Simulation summary

[G0W0@ωB97X-D3(BJ)//ωB97X-D3(BJ)] gaseous Si(SiCl3)Cl, name: chloro(trichlorosilyl)silicon (remark: not checked against measurements): negative of the energy of occupied level 10 relative to vacuum, counted from the highest, degenerate levels grouped = 25.5 eV, negative of the energy of occupied level 11 relative to vacuum, counted from the highest, degenerate levels grouped = 26.4 eV
[G0W0@ωB97X-D3(BJ)//ωB97X-D3(BJ)] gaseous SiMe3(OH), name: hydroxytrimethylsilane (remark: not checked against measurements): negative of the energy of occupied level 10 relative to vacuum, counted from the highest, degenerate levels grouped = 22.1 eV, negative of the energy of occupied level 11 relative to vacuum, counted from the highest, degenerate levels grouped = 23.0 eV, negative of the energy of occupied level 12 relative to vacuum, counted from the highest, degenerate levels grouped = 31.0 eV